Compound & Symmetry & Case & Method & Vacuum work function [eV] \\
\hline
RbAg2Au3 & Cmmm & (130) surface & r2SCAN & 3.61 \\
Sc5SiSe4 & I4/m, No. 87 & (001) face & r2SCAN & 3.12 \\
BiIrSe2 & R-3m & (01-12) surface & r2SCAN+rVV10 & 4.58 \\
Ni2Ir2Pt & I4/mmm & (107) surface, no spin & PBEsol & 5.35 \\